Calculations on a neutral oxygen vacancy (V<sub>O</sub>) in RuGaO<sub>4</sub> (I4<sub>1</sub>md) (oxygen chemical potential at its upper limit) with r2SCAN yield a defect formation enthalpy ΔH<sub>f</sub> of 2.29 eV.
With HSE06, we obtain for a neutral oxygen vacancy (V<sub>O</sub>) in W<sub>2</sub>Pr<sub>2</sub>O<sub>9</sub> (P2<sub>1</sub>/c) (oxygen chemical potential at its upper limit) a defect formation enthalpy ΔH<sub>f</sub> of 4.91 eV.
Calculations on a neutral germanium vacancy (V<sub>Ge</sub>) in CrGeO<sub>4</sub> (I4<sub>1</sub>md) (germanium chemical potential at its upper limit) with r2SCAN yield a defect formation enthalpy ΔH<sub>f</sub> of 8.03 eV.
Calculations on a neutral Zn vacancy in SrZnSnSe4 (Fdd2) (Zn-rich) with r2SCAN yield a defect formation enthalpy ΔH<sub>f</sub> of 3.31 eV.